AlGa<sub>3</sub>Se<sub>6</sub> (space group P1, No. 1)
functional: HSE06
D<sub>calc</sub>: 4.603 g cm⁻³
average nearest-neighbor distance ⟨d<sub>NN</sub>⟩: 2.376 Å
unit cell dimension a: 6.800 Å
unit-cell parameter b: 6.831 Å
lattice constant c: 7.401 Å
average distance from the Se site to its first coordination shell: 2.426 Å

YZrLi<sub>2</sub> (space group Fm-3m, No. 225)
functional: rev-vdW-DF2
remark: without LO-TO splitting
top zone-centre optical mode: 357 1/cm

Ta2W2Ti (space group C2/m)
functional: PBEsol
heat of formation: -0.02 eV per atom

Sn2GeSi5 (space group P-42m), +4.5% uniaxial strain along [110]
functional: r²SCAN
E(ε) − E(0): 17.95 meV atom⁻¹
axial stress under uniaxial loading (tensile positive): 5.240 GPa

4H-SnS2 (space group P63mc), -2.4% uniaxial strain along [11-20]
functional: PET-OMat-S+D3(BJ) (machine-learned potential)
E(ε) − E(0): 5.075 meV atom⁻¹
axial stress under uniaxial loading (tensile positive): -3.013 GPa

Na<sub>2</sub>ZnO<sub>2</sub> (space group I4/mmm, No. 139)
functional: OFR2
mean atomic volume: 14.0 Å3/atom

Ba<sub>4</sub>PBiO (space group I4mm, No. 107), sheared by +2.25% between the [100] and [001] axes
functional: vdW-DF-cx
E(ε) − E(0): 0.836 meV atom⁻¹
tangential stress: 0.349 GPa

Al<sub>5</sub>N<sub>2</sub>Sb<sub>3</sub> (space group Imm2, No. 44)
functional: LDA
D(E) averaged from about 0.4 eV below to about 0.4 eV above E<sub>F</sub>: 0.180 states/eV per atom

Nb2N (space group P63/mmc)
functional: LDA
mean atomic volume: 13.0 Å3/atom

rock-salt PbSe (space group Fm-3m, No. 225)
functional: PBEsol
Voigt–Reuss–Hill shear modulus: 29.43 GPa
polycrystalline Young's modulus (Hill): 74.66 GPa
c<sub>11</sub>: 135.3 GPa
c<sub>12</sub>: 12.95 GPa
c<sub>44</sub>: 17.16 GPa
Hill-averaged Poisson ratio: 0.268
experimental value: shear modulus = 25.3 GPa (300 K, ultrasonic pulse-echo), Young's modulus = 65.2 GPa (300 K, ultrasonic pulse-echo), C11 = 123.7 GPa (rock salt, 298 K), C12 = 19 GPa (300 K), C44 = 15.9 GPa (rock salt, 298 K), Poisson's ratio = 0.27 (polycrystal)

BaCu<sub>4</sub>P<sub>2</sub> (space group Cmmm, No. 65)
functional: LDA
mean atomic volume: 16.2 Å3/atom

PNO (space group Cc, No. 9)
functional: r²SCAN
calculated minimum vertical band gap: 6.308 eV